With r²SCAN, we obtain for an O atom (bonded to 3 In at 2.00 to 2.09 Å) in amorphous In-Zn oxide (In:Zn = 5:1) (defect-free, quenched sample 2) (remark: such values missed their lab check; a learned potential made the glass) a nuclear quadrupole coupling constant C_Q of ¹⁷O of 4.41 MHz and an EFG tensor asymmetry of 0.19.
Calculations on an O atom (bonded to 2 In and 1 Zn; 2.24 Å from the defect) at interstitial H (charge -1; as a hydroxyl; nearest metals In at 2.5 Å, In at 2.7 Å, Zn at 2.7 Å, In at 2.7 Å and In at 2.9 Å) in low-density a-InGaZnO4 model with ρ = 5.53 g·cm⁻³ with r²SCAN (remark: such values missed their lab check; a learned potential made the glass; metals trap two of the electrons, and in HSE06 such forms are almost never as stable as charge +1; includes a lasting rearrangement of the glass) yield a nuclear quadrupole coupling constant C_Q of ¹⁷O of 4.75 MHz and an EFG tensor asymmetry of 0.10.
Calculations on an O atom (bonded to 3 In and 1 Zn; 3.26 Å from the defect) at interstitial H (charge -1; as a hydroxyl; nearest metals Zn at 2.1 Å, Zn at 2.3 Å, Ga at 2.3 Å, In at 2.7 Å and In at 3.0 Å) in amorphous In-Ga-Zn-O (In:Ga:Zn = 2:1:1) with r²SCAN (remark: such values missed their lab check; a learned potential made the glass; it may ionize in a larger cell; metals trap two of the electrons, and in HSE06 such forms are almost never as stable as charge +1) yield a nuclear quadrupole coupling constant C_Q of ¹⁷O of 3.69 MHz and an EFG tensor asymmetry of 0.72.
Calculations on an O atom (bonded to 1 In and 2 Ga at 1.86 to 2.18 Å) in amorphous In-Ga-Zn oxide (In:Ga:Zn = 1:3:2) (defect-free, quenched sample 3) with LAK on r²SCAN geometries (remark: such values missed their lab check; a learned potential made the glass) yield a nuclear quadrupole coupling constant C_Q of ¹⁷O of 4.23 MHz.
With r²SCAN, we obtain for an O atom (bonded to 3 Ga at 1.84 to 1.88 Å) in amorphous Ga2O3 (defect-free, quenched sample 1) (remark: such values missed their lab check; a learned potential made the glass) a nuclear quadrupole coupling constant C_Q of ¹⁷O of 6.23 MHz and an EFG tensor asymmetry of 0.48.
Calculations on an O atom (bonded to 1 In and 2 Ga at 1.86 to 2.30 Å) in amorphous In-Ga-Zn-O (In:Ga:Zn = 1:2:1) (pristine, quenched model 1) with r²SCAN with semicore states (remark: such values missed their lab check; a learned potential made the glass) yield a nuclear quadrupole coupling constant C_Q of ¹⁷O of 4.90 MHz.
Calculations on an O atom (of a hydroxyl; neighbours Ga at 1.83 Å (which has 4 O), In at 2.18 Å (5 O); H at 0.986 Å; 0.99 Å from the defect) at interstitial H (charge +1; as a hydroxyl; nearest metals Ga at 2.3 Å, Ga at 2.5 Å, Zn at 2.6 Å, In at 2.7 Å and Zn at 3.2 Å) in amorphous In-Ga-Zn-O (In:Ga:Zn = 2:2:1) with LAK on r²SCAN geometries (remark: such values missed their lab check; a learned potential made the glass) yield a nuclear quadrupole coupling constant C_Q of ¹⁷O of 5.85 MHz and an EFG tensor asymmetry of 0.88.
With r²SCAN, we obtain for an O atom (bonded to 1 In, 1 Ga and 1 Zn at 1.83 to 2.13 Å) in amorphous In-Ga-Zn-O (In:Ga:Zn = 3:1:2) (pristine, quenched model 3) (remark: such values missed their lab check; a learned potential made the glass) a nuclear quadrupole coupling constant C_Q of ¹⁷O of -5.17 MHz and an EFG tensor asymmetry of 0.77.
With r²SCAN with semicore states, we obtain for an O atom (bonded to 1 In, 1 Ga and 1 Zn at 1.84 to 2.15 Å) in amorphous In-Ga-Zn oxide (In:Ga:Zn = 5:1:6) (defect-free, quenched sample 1) (remark: such values missed their lab check; a learned potential made the glass) a nuclear quadrupole coupling constant C_Q of ¹⁷O of 5.17 MHz.
Calculations on an O atom (bonded to 3 Ga at 1.82 to 2.16 Å) in amorphous In-Ga-Zn oxide (In:Ga:Zn = 1:4:1) (defect-free, quenched sample 2) with HSE06 on r²SCAN geometries (remark: such values missed their lab check; a learned potential made the glass) yield a nuclear quadrupole coupling constant C_Q of ¹⁷O of 7.14 MHz.
Calculations on an O atom (bonded to 2 In and 1 Ga at 1.85 to 2.05 Å) in amorphous In-Ga-Zn-O (In:Ga:Zn = 4:1:1) (pristine, quenched model 2) with HSE06 on r²SCAN geometries (remark: such values missed their lab check; a learned potential made the glass) yield a nuclear quadrupole coupling constant C_Q of ¹⁷O of 4.74 MHz.
With HSE06 on r²SCAN geometries, we obtain for an O atom (bonded to 4 Zn; 2.53 Å from the defect) at an O vacancy holding one H (charge -1; as H on metal; the missing O was bonded to 4 Zn; nearest metals Zn at 1.5 Å, Zn at 1.7 Å, In at 2.1 Å, Zn at 2.7 Å and Zn at 3.3 Å) in amorphous In-Ga-Zn-O (In:Ga:Zn = 1:1:4) (remark: such values missed their lab check; a learned potential made the glass; it may ionize in a larger cell; metals trap two of the electrons, and in HSE06 such forms are almost never as stable as charge +1) a nuclear quadrupole coupling constant C_Q of ¹⁷O of -1.28 MHz.
Calculations on an O atom (bonded to 3 In at 2.05 to 2.18 Å) in amorphous In-Ga-Zn-O (In:Ga:Zn = 10:1:1) (pristine, quenched model 2) with r²SCAN with semicore states (remark: such values missed their lab check; a learned potential made the glass) yield a nuclear quadrupole coupling constant C_Q of ¹⁷O of 3.75 MHz.
With HSE06 on r²SCAN geometries, we obtain for an O atom (bonded to 1 In, 1 Ga and 1 Zn; 3.24 Å from the defect) at an O vacancy (charge +2; the missing O was bonded to 4 In; nearest metals In at 2.4 Å, In at 2.6 Å, In at 2.6 Å, In at 2.7 Å and Ga at 3.8 Å) in amorphous In-Ga-Zn oxide (In:Ga:Zn = 3:2:1) (remark: such values missed their lab check; a learned potential made the glass) a nuclear quadrupole coupling constant C_Q of ¹⁷O of 4.39 MHz.
With LAK on r²SCAN geometries, we obtain for an O atom (bonded to 3 Ga; 3.73 Å from the defect) at an O vacancy holding one H (charge +1; as H on metal; the missing O was bonded to 1 In and 2 Ga; nearest metals Ga at 2.0 Å, In at 2.0 Å, Ga at 2.4 Å, Ga at 3.5 Å and Zn at 3.5 Å) in amorphous In-Ga-Zn-O (In:Ga:Zn = 2:3:1) (remark: such values missed their lab check; a learned potential made the glass) a nuclear quadrupole coupling constant C_Q of ¹⁷O of 4.50 MHz.
Calculations on an O atom (bonded to 3 In and 1 Zn; 3.03 Å from the defect) at an O vacancy (charge 0; the missing O was bonded to 1 Ga and 2 Zn; nearest metals Ga at 1.5 Å, Zn at 1.6 Å, Zn at 1.7 Å, Zn at 3.2 Å and Ga at 3.3 Å) in amorphous In-Ga-Zn-O (In:Ga:Zn = 1:1:2) with HSE06 on r²SCAN geometries (remark: such values missed their lab check; a learned potential made the glass; the sign means little, as η is near 1) yield a nuclear quadrupole coupling constant C_Q of ¹⁷O of -3.48 MHz.
Calculations on an O atom (bonded to 1 In and 3 Zn; 2.84 Å from the defect) at an O vacancy (charge 0; the missing O was bonded to 1 In and 3 Zn; nearest metals Zn at 1.7 Å, In at 1.9 Å, Zn at 2.1 Å, Zn at 2.4 Å and Zn at 3.2 Å) in a-In-Zn-O (cation ratio In:Zn = 1:3) with HSE06 on r²SCAN geometries (remark: such values missed their lab check; a learned potential made the glass; it may ionize in a larger cell) yield a nuclear quadrupole coupling constant C_Q of ¹⁷O of 2.46 MHz.
With r²SCAN, we obtain for an O atom (bonded to 1 In and 2 Ga; 2.77 Å from the defect) at an O vacancy holding one H (charge -1; as H on metal; the missing O was bonded to 1 In and 3 Ga; nearest metals Ga at 1.5 Å, Ga at 2.1 Å, Ga at 2.1 Å, In at 2.3 Å and In at 3.5 Å) in a-In-Ga-O (cation ratio In:Ga = 1:5) (remark: such values missed their lab check; a learned potential made the glass; metals trap two of the electrons, and in HSE06 such forms are almost never as stable as charge +1) a nuclear quadrupole coupling constant C_Q of ¹⁷O of 5.04 MHz and an EFG tensor asymmetry of 0.20.
Calculations on an O atom (bonded to 1 In and 2 Ga; 3.03 Å from the defect) at interstitial H (charge -1; as H on metal; nearest metals Ga at 1.7 Å, In at 2.0 Å, Ga at 2.7 Å, In at 3.3 Å and In at 3.3 Å) in a-In-Ga-O (cation ratio In:Ga = 1:1) with HSE06 on r²SCAN geometries (remark: such values missed their lab check; a learned potential made the glass; usually not the lowest form at this charge) yield a nuclear quadrupole coupling constant C_Q of ¹⁷O of 5.78 MHz.
With LAK on r²SCAN geometries, we obtain for an O atom (bonded to 1 In, 1 Ga and 2 Zn at 1.89 to 2.48 Å) in amorphous In-Ga-Zn-O (In:Ga:Zn = 1:3:6) (pristine, quenched model 4) (remark: such values missed their lab check; a learned potential made the glass; the sign means little, as η is near 1) a nuclear quadrupole coupling constant C_Q of ¹⁷O of -4.03 MHz.
With HSE06 on r²SCAN geometries, we obtain for an O atom (bonded to 3 In at 2.08 to 2.09 Å) in amorphous In-Ga-Zn-O (In:Ga:Zn = 4:2:3) (pristine, quenched model 5) (remark: such values missed their lab check; a learned potential made the glass) a nuclear quadrupole coupling constant C_Q of ¹⁷O of 5.21 MHz.
With r²SCAN, we obtain for an O atom (bonded to 4 Zn; 3.01 Å from the defect) at an O vacancy (charge 0; the missing O was bonded to 1 Ga and 3 Zn; nearest metals Zn at 1.3 Å, Zn at 1.6 Å, Zn at 1.8 Å, Ga at 2.3 Å and Zn at 3.3 Å) in a-Ga-Zn-O (cation ratio Ga:Zn = 1:5) (remark: such values missed their lab check; a learned potential made the glass) a nuclear quadrupole coupling constant C_Q of ¹⁷O of 1.77 MHz and an EFG tensor asymmetry of 0.53.
Calculations on an O atom (bonded to 2 In and 2 Zn at 1.95 to 2.23 Å) in amorphous In-Ga-Zn-O (In:Ga:Zn = 2:1:2) (pristine, quenched model 3) with HSE06 on r²SCAN geometries (remark: such values missed their lab check; a learned potential made the glass) yield a nuclear quadrupole coupling constant C_Q of ¹⁷O of 2.05 MHz.
With LAK on r²SCAN geometries, we obtain for an O atom (bonded to 3 In and 1 Ga; 2.62 Å from the defect) at an O vacancy (charge 0; the missing O was bonded to 1 In and 2 Ga; nearest metals Ga at 2.0 Å, In at 2.0 Å, Ga at 2.7 Å, Ga at 3.2 Å and In at 3.5 Å) in a-In-Ga-O (cation ratio In:Ga = 3:1) (remark: such values missed their lab check; a learned potential made the glass) a nuclear quadrupole coupling constant C_Q of ¹⁷O of 2.98 MHz.